ZnO, ($\mathrm{N_{O}}$ + $\mathrm{Li_{i}}$) complex, charge 0, atom: Li with 2 O at 1.91 Å, 1 N at 1.93 Å and 6 Zn at 2.40 to 2.41 Å, part of the defect by r²SCAN => Bader charge of Li (ground state) 0.83 e